N2TiZr (P4/mmm) by WC → near-Fermi-level density of states (DOS, window half-width ≈ 0.2 eV) 0.431 states/eV per atom, mean magnitude of the group velocity on the Fermi surface 7.068 10⁵ m/s
Ga2AlN2Sb (P3m1) by WC → near-Fermi-level density of states (DOS, window half-width ≈ 0.2 eV) 0.236 states/eV per atom
MnPTe3, sheet by GGA-PBEsol → near-Fermi-level density of states (DOS, window half-width ≈ 0.2 eV) 0.455 states/eV per atom, near-E_F spin polarization 51.92 %, maximum site-projected spin moment 3.840 Bohr magnetons
NiAs-type nickel bismuthide, +1.6% (11-20) biaxial strain by LDA → near-Fermi-level density of states (DOS, window half-width ≈ 0.2 eV) 0.658 states/eV per atom
C54 titanium disilicide (Fddd), under uniaxial strain of -0.75% in the [100] direction by GGA-PBE → near-Fermi-level density of states (DOS, window half-width ≈ 0.2 eV) 0.379 states/eV per atom, elastic strain energy 0.794 meV atom⁻¹, uniaxial stress (tension positive) -2.177 GPa
In3O4Br (P4/mmm), at 16 GPa by GGA-PBEsol (remark: doubtful) → near-Fermi-level density of states (DOS, window half-width ≈ 0.2 eV) 0.273 states/eV per atom
C4MoNbTa2 (C2/m), +1.5% (100) biaxial strain by TPSS → near-Fermi-level density of states (DOS, window half-width ≈ 0.2 eV) 0.307 states/eV per atom
MoSi4TaTi2 (Pmm2), -0.75% (001) biaxial strain by GGA-PBEsol → near-Fermi-level density of states (DOS, window half-width ≈ 0.2 eV) 0.445 states/eV per atom, elastic strain energy 1.327 meV atom⁻¹, average in-plane stress (σ_xx + σ_yy)/2 (tensile > 0) -2.036 GPa
half-Heusler ErAuSn (F-43m) by r²SCAN → near-Fermi-level density of states (DOS, window half-width ≈ 0.2 eV) 2.501 states/eV per atom, mean magnitude of the group velocity on the Fermi surface 0.399 10⁵ m/s, near-E_F spin polarization -95.64 %, maximum site-projected spin moment 2.819 Bohr magnetons
C2CrTi (R-3m), under uniaxial strain of -2.4% in the [0001] direction by GGA-PBEsol → near-Fermi-level density of states (DOS, window half-width ≈ 0.2 eV) 0.531 states/eV per atom, mean magnitude of the group velocity on the Fermi surface 2.805 10⁵ m/s, elastic strain energy 8.090 meV atom⁻¹, uniaxial stress (tension positive) -11.85 GPa
Ta2V3C5 (P-6m2), on the lattice of Ta2Nb3C5 by revTPSS → near-Fermi-level density of states (DOS, window half-width ≈ 0.2 eV) 0.668 states/eV per atom, near-E_F spin polarization 1.58 %, maximum site-projected spin moment 0.832 Bohr magnetons
W (Im-3m) by GGA-PBE → near-Fermi-level density of states (DOS, window half-width ≈ 0.2 eV) 0.458 states/eV per atom, mean magnitude of the group velocity on the Fermi surface 8.022 10⁵ m/s, total energy with respect to the face-centered cubic phase -486.0 meV atom⁻¹
Cd4SSe3 (Pmm2), at 2 GPa by LDA (remark: doubtful) → near-Fermi-level density of states (DOS, window half-width ≈ 0.2 eV) 0.198 states/eV per atom
AsBaPSn2 (P4mm), at 3 GPa by r²SCAN (remark: doubtful) → near-Fermi-level density of states (DOS, window half-width ≈ 0.2 eV) 0.377 states/eV per atom
Ge2PbSn (R3m), +1% strain along [0001], no Poisson relaxation by GGA-PBE → near-Fermi-level density of states (DOS, window half-width ≈ 0.2 eV) 0.132 states/eV per atom, elastic strain energy 0.679 meV atom⁻¹, uniaxial stress (tension positive) 0.766 GPa
KLaSn2Se6 (P4/mmm) by r²SCAN → near-Fermi-level density of states (DOS, window half-width ≈ 0.2 eV) 0.217 states/eV per atom
AsGa2InSb2 (P3m1) by LDA → near-Fermi-level density of states (DOS, window half-width ≈ 0.2 eV) 0.077 states/eV per atom
GeSb2Se2Te2 (R-3m), at 1 GPa by GGA-PBEsol → near-Fermi-level density of states (DOS, window half-width ≈ 0.2 eV) 0.442 states/eV per atom
CdMgSe3Zn (P3m1) by GGA-PBEsol (remark: doubtful) → near-Fermi-level density of states (DOS, window half-width ≈ 0.2 eV) 0.071 states/eV per atom
C5CrTi4 (R-3m), -1.5% (0001) biaxial strain by LDA → near-Fermi-level density of states (DOS, window half-width ≈ 0.2 eV) 0.287 states/eV per atom, near-E_F spin polarization 1.99 %, maximum site-projected spin moment 0.111 Bohr magnetons
AuBi3 (P4/mmm), at 3 GPa by r²SCAN+D3(BJ) → near-Fermi-level density of states (DOS, window half-width ≈ 0.2 eV) 0.424 states/eV per atom, mean magnitude of the group velocity on the Fermi surface 11.73 10⁵ m/s
Nb (Im-3m) by GGA-PBE → near-Fermi-level density of states (DOS, window half-width ≈ 0.2 eV) 1.481 states/eV per atom, mean magnitude of the group velocity on the Fermi surface 5.730 10⁵ m/s
P4TeTi2 (P-6m2), lattice fixed to that of Ti2P4Se by GGA-PBE → near-Fermi-level density of states (DOS, window half-width ≈ 0.2 eV) 0.489 states/eV per atom
GeSn (Pmma) by PW91 (remark: doubtful) → near-Fermi-level density of states (DOS, window half-width ≈ 0.2 eV) 0.114 states/eV per atom
tungsten phosphide (WP) (P-6m2) by revPBE → near-Fermi-level density of states (DOS, window half-width ≈ 0.2 eV) 0.380 states/eV per atom, mean magnitude of the group velocity on the Fermi surface 6.837 10⁵ m/s
Mn2OSe (C2), lattice fixed to that of Cu2OSe by LDA → near-Fermi-level density of states (DOS, window half-width ≈ 0.2 eV) 1.065 states/eV per atom, mean magnitude of the group velocity on the Fermi surface 1.969 10⁵ m/s, near-E_F spin polarization -9.81 %, maximum site-projected spin moment 2.150 Bohr magnetons
BaSrCoNiO5 (Pmmm) by r²SCAN → near-Fermi-level density of states (DOS, window half-width ≈ 0.2 eV) 0.644 states/eV per atom, near-E_F spin polarization -85.67 %, maximum site-projected spin moment 2.677 Bohr magnetons
O5VW (I4mm) by GGA-PBEsol → near-Fermi-level density of states (DOS, window half-width ≈ 0.2 eV) 0.311 states/eV per atom
Ag4HgRh2Si (R3m), lattice fixed to that of Li4Rh2HgSi by r²SCAN → near-Fermi-level density of states (DOS, window half-width ≈ 0.2 eV) 0.397 states/eV per atom
iron(II) iodide (FeI2), 2D sheet by GGA-PBE → near-Fermi-level density of states (DOS, window half-width ≈ 0.2 eV) 1.083 states/eV per atom, near-E_F spin polarization -99.96 %, maximum site-projected spin moment 3.454 Bohr magnetons
titanium disulfide (TiS2) (P42/nmc) by GGA-PBEsol → near-Fermi-level density of states (DOS, window half-width ≈ 0.2 eV) 0.089 states/eV per atom
CLuNi2P2 (I4/mmm) by optB88-vdW → near-Fermi-level density of states (DOS, window half-width ≈ 0.2 eV) 0.514 states/eV per atom